## 4H-SiC, P$_{\mathrm{Si}}$–Be$_{\mathrm{Si}}$ complex, 4H polytype, charge 0, spin 1/2, on the hexagonal site of Si and the quasi-cubic site of Si, about C1 symmetry, nucleus: Si with 4 C at 1.86 to 1.90 Å, 1.86 Å from the atom with the most spin, the 2nd highest in isotropic coupling's size of 3 such
r2SCAN on HSE06 geometries results
remark: the isotropic part lacks core polarization
²⁹Si Fermi contact term: 24.7 MHz
²⁹Si dipolar hyperfine coupling T (A∥ = a$_{iso}$ + 2T): 0.79 MHz